Formula & Space group & Theory & Density of states within about 0.2 eV of the Fermi level [states/eV per atom] \\
\hline
Sn$_2$CS$_2$ & I4/mmm & rVV10 & 0.291 \\
TiWRu$_2$N$_2$ & P4mm & WC & 0.701 \\